Simulation summary

- S₄Sc₃ (Cmmm, #65): r²SCAN ΔH_f -2.21 eV atom⁻¹
- CrLi₄O₆Si (C2, #5): r²SCAN+U ΔH_f -2.48 eV atom⁻¹
- MoP₂V (Imm2, #44): r²SCAN ΔH_f -0.79 eV atom⁻¹
- I₄N₂Zr (P1̄, #2): r²SCAN+rVV10 ΔH_f -0.72 eV atom⁻¹
- Tm5(BO3)2F9 (C2/c): r²SCAN ΔH_f -4.03 eV atom⁻¹
- Ag₂Ba₃In₄ (C2/m, #12): r²SCAN ΔH_f -0.45 eV atom⁻¹
- AlMnPt₃ (C2/c, #15): r²SCAN ΔH_f -0.78 eV atom⁻¹
- C₁₂H₈CuI₂N₂O₄ (P2₁/c, #14): r²SCAN+rVV10 ΔH_f -0.24 eV atom⁻¹
- MnAlGe (Amm2): r²SCAN ΔH_f -0.08 eV atom⁻¹
- RuAu5Zn6 (Cmmm): r²SCAN ΔH_f -0.17 eV atom⁻¹
- Cl₆Fr₂RbY (Fm3̄m, #225): r²SCAN+rVV10 ΔH_f -2.50 eV atom⁻¹
- PtScZr₂ (Immm, #71): r²SCAN ΔH_f -0.61 eV atom⁻¹